Simulation summary

Compound & Symmetry & expt. & Theory & Modulus of elasticity in shear [GPa] & Modulus of elasticity in tension [GPa] & Poisson's ratio & Crystallographic density D$_{x}$ [g/cm³] & Bulk modulus [GPa] & Universal anisotropy index A^U \\
\hline
MoMn$_{2}$CaBa$_{4}$O$_{12}$ & #160 & - & r²SCAN+U & 28.2 & 77.3 & 0.37 & 5.70 & 101 & 5.5 \\
GaCoZr & #189 & - & r2SCAN & 72.5 & 186 & 0.28 & 7.86 & 144 & 0.57 \\
Ca2Nb2O7 & Cmc21 & Ca2Nb2O7 (phase not stated): density = 4.496 g/cm³ (from XRD lattice parameters) & r2SCAN & 53.7 & 139 & 0.30 & 4.39 & 108 & 1.9 \\
BiBa$_{2}$F$_{8}$ & #44 & - & r2SCAN & 24.3 & 63.6 & 0.31 & 6.28 & 51.9 & 1.5 \\
MnFe2CuN & P4/mmm & - & r2SCAN & 57.4 & 155 & 0.35 & 7.20 & 174 & 2.3 \\
Al$_{8}$CuY$_{2}$ & #123 & - & r2SCAN & 58.1 & 141 & 0.21 & 3.78 & 81.8 & 0.10 \\
ScNi4P3 & P4/mmm & - & r2SCAN & 75.1 & 198 & 0.32 & 6.21 & 179 & 0.34 \\
CuMg(SO4)2 & P21/c & - & r2SCAN & 43.7 & 108 & 0.23 & 3.36 & 57.6 & 0.92 \\